DFT results

r2SCAN+D3(BJ)-ATM predicts that Ga incorporated on the Nb sublattice (GaNb) in indium niobate (InNbO₄) (space group #13) (on 1 of 4 sublattice sites) has a substitution energy E_sub of 7.95 eV.

PBEsol predicts that ordered Sb₃Te₀.₅Se₁.₅ (space group #6) has a theoretical VBM–CBM gap of 0.00 eV.

r2SCAN+D3(BJ) gives NbSe₈Zr₃ (space group #166) a density of states within about 0.4 eV of the Fermi energy of 0.333 states/eV per atom.

r2SCAN+rVV10 gives an ultrathin sheet of CdCl₆V₂ (space group #12) (1 ML) (remark: not the ground state) an E_vac − E_VBM of 5.37 eV.